{"compound": "4H-silicon carbide", "space_group": "P6₃mc", "system": "pair made of substitutional vanadium on the Si site and interstitial C, 4H polytype, charge 0, spin 1/2, on the quasi-cubic site of Si, about Cs symmetry, nucleus: C with 3 Si at 1.85 to 1.86 Å and 1 V at 1.97 Å, 1.97 Å from the atom with the most spin, mean of 2 alike", "method": "r²SCAN on HSE06 geometries", "net spin on the atom (in its Voronoi cell) [electrons]": 0.004}
{"compound": "diamond cubic Si", "space_group": "Fd-3m", "system": "In on Si's site next to interstitial Cr, charge +1, spin 2, about Cs symmetry, nucleus: In with 4 Si at 2.45 to 2.68 Å and 1 Cr at 2.61 Å, part of the defect, 2.61 Å from the atom with the most spin", "method": "PBEsol on HSE06 geometries", "net spin on the atom (in its Voronoi cell) [electrons]": 0.011}
{"compound": "monoclinic hafnium oxide", "system": "pair made of substitutional Sc on the Hf site and substitutional Sn on the Hf site, charge 0, spin 1/2, about C1 symmetry, nucleus: Hf with 7 O at 2.03 to 2.21 Å, 2.14 Å from the atom with the most spin", "method": "HSE06", "net spin on the atom (in its Voronoi cell) [electrons]": -0.013, "net s spin on the atom (in its PAW sphere) [electrons]": -0.001, "net p spin on the atom (in its PAW sphere) [electrons]": -0.001, "net d spin on the atom (in its PAW sphere) [electrons]": -0.013}
{"compound": "zinc-blende GaP", "space_group": "F-43m", "system": "Os on Ga's site, charge 0, spin 1/2, about C3v symmetry, nucleus: P with 1 Os at 2.27 Å and 3 Ga at 2.37 to 2.40 Å, 2.27 Å from the atom with the most spin, mean of 3 alike", "method": "HSE06", "net spin on the atom (in its Voronoi cell) [electrons]": 0.036, "net s spin on the atom (in its PAW sphere) [electrons]": -0.001, "net p spin on the atom (in its PAW sphere) [electrons]": -0.003, "net d spin on the atom (in its PAW sphere) [electrons]": 0.010}
{"compound": "HZO", "space_group": "Pc", "system": "pair made of substitutional La on the Zr site and substitutional W on the Hf site, polar orthorhombic phase, Hf and Zr in alternate (001) planes, charge 0, spin 1/2, about C1 symmetry, nucleus: Zr with 7 O at 2.03 to 2.26 Å, 3.48 Å from the atom with the most spin", "method": "DD-PBE0 on HSE06 geometries", "net spin on the atom (in its Voronoi cell) [electrons]": 0.003}
{"compound": "beta-Si3N4", "space_group": "P63/m", "system": "Hf on Si's site next to a vacancy of N, charge -2, spin 1/2, on the N site with 3 Si at a mean 1.74 Å, about Cs symmetry, nucleus: Si with 4 N at 1.71 to 1.75 Å, 5.2 Å from the atom with the most spin, mean of 2 alike", "method": "HSE06", "net spin on the atom (in its Voronoi cell) [electrons]": 0.002, "net s spin on the atom (in its PAW sphere) [electrons]": 0.001, "net p spin on the atom (in its PAW sphere) [electrons]": 0.001}
{"compound": "monoclinic zirconia", "space_group": "P2₁/c", "system": "pair made of substitutional Hf on the Zr site and substitutional Nb on the Zr site, charge -1, spin 1, about C1 symmetry, nucleus: Nb with 7 O at 2.11 to 2.28 Å, part of the defect and with the most spin", "method": "HSE06", "net spin on the atom (in its Voronoi cell) [electrons]": 1.470, "net s spin on the atom (in its PAW sphere) [electrons]": 0.009, "net p spin on the atom (in its PAW sphere) [electrons]": 0.013, "net d spin on the atom (in its PAW sphere) [electrons]": 1.402}